AlGaTi2 in Pmm2, #25, uniaxial [100] strain of -1.5% by WC => average DOS within approximately ±0.4 eV of the Fermi level 0.770 states/eV per atom
B6N5As in Amm2 by revPBE+D3(BJ) => average DOS within approximately ±0.4 eV of the Fermi level 0.085 states/eV per atom